When a neutral vacancy on the As sublattice (V_As) in chalcopyrite ZnSiAs2 (32 atoms per supercell) is calculated with PBE, the net spin magnetic moment per cell is 0.923 μ_B and the max. atomic spin moment ms is 0.095 μ_B. When a neutral vacancy on the Mg sublattice (V_Mg) in sellaite (MgF2) (24-atom supercell at +1.5% (001) epitaxial strain) is calculated with TPSS, the net spin magnetic moment per cell is 2 μ_B and the max. atomic spin moment ms is 0.383 μ_B. We ran PBEsol+D3(BJ) on a neutral Ga-on-Se antisite in Ga4SeS3 (P3m1) (32-atom cell) (remark: doubtful: the moment doesn't fit the electron count, so bands are partly filled on this k-mesh) and found that its net spin magnetic moment per cell is 0.555 μ_B and its max. atomic spin moment ms is 0.052 μ_B. When a Bi substitutional on Te (Bi_Te) (next to 2 Mn and 2 Zn) in MnZn2Te3 (Cm) (site fraction 1/18) is calculated with r2SCAN, the net spin magnetic moment per cell is 1 μ_B and the max. atomic spin moment ms is 4.351 μ_B. We ran PBE+D3(BJ) on a neutral vacancy on the Mo sublattice (V_Mo) (next to 2 S and 4 Se) in WMo2S3Se3 (Cm) (27 atoms per supercell) (remark: doubtful) and found that its net spin magnetic moment per cell is 0.280 μ_B and its max. atomic spin moment ms is 0.043 μ_B. When a neutral Ge vacancy in TiGeO4 (P-421m) (24-atom cell) is calculated with PBEsol, the net spin magnetic moment per cell is 3.964 μ_B and the max. atomic spin moment ms is 0.936 μ_B. We ran PW91 on a neutral vacancy on the B sublattice (V_B) in BP (Imm2) (32-atom supercell at -1.2% (110) epitaxial strain) (remark: doubtful: the moment doesn't fit the electron count, so bands are partly filled on this k-mesh) and found that its net spin magnetic moment per cell is 1.669 μ_B and its max. atomic spin moment ms is 0.274 μ_B. We ran PBEsol on Fe substituting for Ga (site 2 of 2) in Ga3AlAs4 (P-4m2) (under +1% of biaxial strain in the (001) plane, 1 in 12) (remark: doubtful: the moment doesn't fit the electron count, so bands are partly filled on this k-mesh) and found that its net spin magnetic moment per cell is 3.593 μ_B and its max. atomic spin moment ms is 2.719 μ_B.